Computed values

* clean Si(001)-2×1, band of the antisymmetric Ge-H stretch of GeH3 bonded to Si (2 modes per cell) at the reacting site after the step GeH4(g) → GeH3* + H* (at the two atoms of one dimer (bare Si and bare Si)), 2.4 nm² cell: PBEsol (remark: not checked against measurements; the product may have lower forms) IR intensity per cell with the field normal to the surface 17 km/mol
* α-cristobalite SiO2(101) with 4.9 single silanols per nm², band of the Hf-O stretch of OH bonded to Hf (mixed with the Hf-O stretch of O bonded to two Hf; skeletal bend at Hf bonded to five O; one mode per cell) at the reacting site after the step Hf-O-H* + HfCl4 → Hf-O-HfCl3* + HCl (earlier: HfCl4 binds at O-H and loses Cl as HCl, then H2O replaces the grafted group's Cl with OH, releasing HCl (three times)), 1.6 nm² cell: r²SCAN+rVV10 (remark: not checked against measurements; the product may have lower forms) IR intensity per cell with the field normal to the surface 5.3 km/mol